Calculated properties

crystal & space group & theory & formation energy per atom [eV/atom] \\
\hline
As2Ir2SeTe & No. 4 & MACE-MPA-0 (machine-learned potential) & -0.45 \\
As3B4P & No. 215 & PBEsol & -0.12 \\